DFT results

r²SCAN predicts that the (100) surface of K2CdSnS4 in I-4 (7.2 Å film) has an E_vac − E_CBM of 3.68 eV.
PBEsol gives WCs2O2F4 (010) in C2/m, monoclinic (12.3 Å slab) an E_vac − E_CBM of 3.33 eV.
PBEsol gives Be2RaP2 (100) in I4/mmm, tetragonal (11.3 Å slab) an E_vac − E_CBM of 3.56 eV.
HSE06 predicts that the (110) surface of K2NiO2 in I4/mmm (11.1 Å film) has an E_vac − E_CBM of 1.34 eV.
r²SCAN predicts that the (100) surface of InAlS2 in I4/mcm (3.9 Å film) has an E_vac − E_CBM of 5.07 eV.
PBEsol gives BiAuBaSe3 (010) in P21/m, monoclinic (4.2 Å slab) (remark: doubtful: the cells may differ in a second way, such as a distortion that only some of them made, so their differences needn't come from the stated change) an E_vac − E_CBM of 3.31 eV.
r2SCAN+D4 predicts that Ga2Cs2As2O (110) in C2/m, monoclinic (3.8 Å slab) has an E_vac − E_CBM of 1.47 eV.
LDA predicts that AlCrF6 (11-20) in R-3, rhombohedral (9.9 Å slab) has an E_vac − E_CBM of 7.09 eV.
HSE06 gives a (001)-cut slab of MgBaS2 (thickness: approx. 9 Å, indexing: ordered cell) an E_vac − E_CBM of 1.83 eV.
HSE06 gives BiF2Cl (001) in Cmcm, orthorhombic (3.6 Å slab) an E_vac − E_CBM of 4.52 eV.
r2SCAN+rVV10 gives the (110) surface of Hf2ZrCoCu2Al3 in Amm2 (3.7 Å film) an E_vac − E_CBM of 3.97 eV.
r²SCAN gives the (11-20) surface of HgZn2S3 in P3m1 (3.9 Å film) an E_vac − E_CBM of 3.76 eV.
PBEsol predicts that the (010) surface of NaC in Immm (8.1 Å film) has an E_vac − E_CBM of 2.06 eV.
HSE06+D3 gives a sheet of B7N4P3 in Cm (2 layers) (remark: doubtful) an E_vac − E_CBM of 2.99 eV.
SG4 predicts that Zn2HgCd2Se5 (11-20) in R3m, rhombohedral (8.3 Å slab) has an E_vac − E_CBM of 4.21 eV.
PBEsol predicts that HfSr2Te4 (010) in Pbam, orthorhombic (6.6 Å slab) has an E_vac − E_CBM of 3.89 eV.
PBEsol gives In5N2AsSb2 (010) in Cm, monoclinic (4.0 Å slab) an E_vac − E_CBM of 3.65 eV.
r²SCAN predicts that the (100) surface of BPSe4 in I-4 (8.4 Å film) has an E_vac − E_CBM of 5.34 eV.
HISS gives Ag2NaAsO4 (100) in I-42m, tetragonal (12.3 Å slab) an E_vac − E_CBM of 4.65 eV.
MS2 predicts that PtK2H4 (100) in P42/mnm, tetragonal (8.3 Å slab) has an E_vac − E_CBM of 1.59 eV.
optB88-vdW predicts that anticotunnite Li2O (010) (9.3 Å slab) has an E_vac − E_CBM of 1.55 eV.
HSE06 predicts that a 2D slab of GeTe in P3m1, trigonal (3-layer-thick film) (remark: doubtful) has an E_vac − E_CBM of 4.39 eV. As measured, GeTe (R3m) has an electron affinity of 4.2 eV (2e+20 carriers per cm³, from Al-Al2O3-GeTe junction, tunnelling).
PBEsol predicts that a sheet of H2Cd2O3 has an E_vac − E_CBM of 2.72 eV.
r2SCAN+D3(BJ) predicts that a 2D slab of CdI2-type HfSe2 (4-layer-thick film) has an E_vac − E_CBM of 5.01 eV.
HSE06 predicts that Al2GaAsSb2 (010) in Cm, monoclinic (8.5 Å slab) has an E_vac − E_CBM of 3.91 eV.
HISS predicts that NiRb4O4 (010) in C2/m, monoclinic (6.3 Å slab) (remark: doubtful: this k-mesh is coarse for a metal) has an E_vac − E_CBM of 0.43 eV.
PBEsol predicts that HgCd4S4Se (11-20) in R3m, rhombohedral (6.2 Å slab) has an E_vac − E_CBM of 4.27 eV.
r²SCAN predicts that SnGe4Se2Te3 (11-20) in R3m, rhombohedral (8.3 Å slab) has an E_vac − E_CBM of 4.06 eV.
r2SCAN+rVV10 gives a 2D slab of CuAsSe2 in Pnma, orthorhombic (2-layer-thick film) an E_vac − E_CBM of 4.63 eV.
optPBE-vdW gives the (010) surface of InGa2As2Sb in Cm (6.3 Å film) an E_vac − E_CBM of 4.69 eV.
PBEsol predicts that the (001) surface of SnS in P212121 (8.3 Å film) has an E_vac − E_CBM of 3.81 eV. In the lab, SnS (Pnma) shows an electron affinity of 3.65 eV (single crystal, 300 K, XPS and IPES).
LDA predicts that a 2D slab of PbLa2I2 in R-3m, rhombohedral (2-layer-thick film) has an E_vac − E_CBM of 4.31 eV.